Simulation summary

HfSn3Zr4S16 [C2/m] by LDA (remark: doubtful: it includes the strain energy of another functional's geometry) => mixing enthalpy with respect to P2/m HfZrS4 and P2/m SnZrS4 8.109 meV/atom